| formula | space group | system | functional | remark | result |
|---|---|---|---|---|---|
| a-SiO2 with 4.1 OH/nm² | - | reaction O-Si(nPr)Cl2* + H2O → O-Si(nPr)Cl(OH)* + HCl (co-reactant's ligand exchange; following O-H* + Si(nPr)Cl3 → O-Si(nPr)Cl2* + HCl; the grafted Si is bonded to one O of the surface), 1.45 nm² cell | transition-state theory on r2SCAN+rVV10 | this method missed its lab check on barriers; a lower path may exist; one patch of a glass that a learned potential made | log10 of the rate constant of crossing the barrier in s⁻¹ (from the adsorbed state, 300 °C) 4.6; log10 of the rate constant of crossing the barrier in s⁻¹ (from the adsorbed state, 400 °C) 5.6 |
| pristine CoSi2(111) terminated by a complete Si–Co–Si triple layer | - | Cl atom (bonded to Al, and to Si of the surface) of intact adsorbed AlMe2Cl, coverage 0.91 per nm² | r2SCAN on r2SCAN+rVV10 geometries | at best metastable, as a reacted form is lower | Bader charge of Cl (ground state) -0.79 e; Bader charge of Cl (with the core hole, counting its charge) -0.12 e; adsorbate's gain of Bader electrons with the core hole (which overstates the charge transfer) 0.41 |
| transition state of the gas-phase oxidative addition Ir(acac)(CO)2 + SiH4 → IrH(SiH3)(acac)(CO)2 | - | singlet path; acac: acetylacetonate | ωB97X-D3(BJ) | - | Si-H distance (breaking bond) 1.60 Å; Si-H Mayer bond order (breaking bond) 0.70; Ir-Si distance (forming bond) 2.58 Å; Ir-Si Mayer bond order (forming bond) 0.45; Ir-H distance (forming bond) 1.88 Å; Ir-H Mayer bond order (forming bond) 0.24 |
| 4H-SiC | P63mc | interstitial Ni, 4H polytype, charge +1, spin 1/2, about Cs symmetry, nucleus: Si with 4 C at 1.85 to 1.89 Å, 3.74 Å from the atom with the most spin | r2SCAN on HSE06 geometries | - | net spin on the atom (in its Voronoi cell) 0.003 electrons |
| adsorbate-free Ru(0001) | - | surface Ru atom (bonded to 9 Ru, and to C of the adsorbate; level with the adsorbate-free surface's top heavy atom; one of 3 alike) beside reacted Hf(MeCp)2Me(OMe) (split into C13H17HfO (on Ru) and CH3 (on Ru)), coverage 0.63 per nm² | r2SCAN+rVV10 | other products may be lower | shortest bond length Ru-Ru 2.60 Å; longest bond length Ru-Ru 2.73 Å; bond length Ru-C (to the adsorbate) 2.28 Å |
| dissociation of HfOCl⁻ into HfO and Cl⁻ in the gas phase | - | - | ωB97M-V//ωB97X-D3(BJ) | not checked against measurements | dissociation energy at 0 K 2.58 eV |
| the gas-phase dissociation SiCl3(dmae) → SiCl2(dmae) + Cl | - | dmae: 2-dimethylaminoethoxo | r2SCAN-D4//ωB97X-D3(BJ) | not checked against measurements | bond dissociation energy at 0 K 4.36 eV |
| amorphous In2O3 | - | In atom (bonded to 6 O; 2.92 Å from the defect) at interstitial H (charge -1; as H on metal; nearest metals In at 1.9 Å, In at 2.0 Å, In at 2.9 Å, In at 3.0 Å and In at 3.2 Å) | r²SCAN | such values missed their lab check, which had only other elements; a learned potential made the glass; usually not the lowest form at this charge; the sign means little, as η is near 1 | quadrupole coupling C_Q of ¹¹⁵In 158 MHz; field-gradient asymmetry η 0.98 |